Computed values

Mo1 Nb1 S1 Se3 (No. 156) by DFT-LDA (remark: doubtful: it includes the strain energy of another functional's geometry) -> formation energy -0.87 eV/atom
Mg3Zn5O8 (Cm), -2.25% biaxial strain in the (100) plane by GGA-PBEsol -> unit-cell edge length a 11.91 Å, b-axis lattice constant 3.188 Å, c lattice constant 11.01 Å, mass density 4.725 g/cm^3, mean distance to the closest neighbouring atom 1.955 Å, minimum first-shell coordination distance d_min of Zn 1.952 Å